DFT results

GGA-PBEsol gives LaFe2Zn2C in P4/mmm, No. 123 (lattice parameters set to LaRu2Zn2C values) a theoretical band gap of 0.0 eV.
GGA-PBEsol predicts that Nb4W2CoNi in R-3m, No. 166 ((0001)-plane biaxial strain: +2%) has a theoretical band gap of 0.0 eV.